First-principles data

## Sc5Cu4Al [P4/mmm]
PET-MAD-S 1.6 (machine-learned potential) results
volume: 17.5 Å³/atom

## Os4Sb4Te3S [P1]
PET-MAD-S 1.6 (machine-learned potential) results
volume: 21.7 Å³/atom

## PrCu9Cd2 [P4/mbm]
PET-OMat-S (machine-learned potential) results
volume: 15.1 Å³/atom

## Ba2Sr3CaO6 [C2]
DFT-PBEsol results
volume: 17.6 Å³/atom